First-principles data

Ba2In3Mg (space group Cm, no. 8) was studied in DFT-PBEsol, where its D(E) averaged from about 0.2 eV below to about 0.2 eV above EF equals 0.576 states/eV per atom.
AgRhW2 (space group Pmm2, no. 25) (on the lattice of W2IrRh) was studied in HSE12, where its D(E) averaged from about 0.2 eV below to about 0.2 eV above EF equals 0.417 states/eV per atom and its avg. Fermi velocity vF equals 5.874 10⁵ m/s.
S6SnTaZr (space group P3m1, no. 156) (at 1 GPa) was studied in DFT (LDA), where its D(E) averaged from about 0.2 eV below to about 0.2 eV above EF equals 0.273 states/eV per atom.
Y4S (space group R-3m) was studied in r²SCAN+SOC, where its D(E) averaged from about 0.2 eV below to about 0.2 eV above EF equals 1.233 states/eV per atom.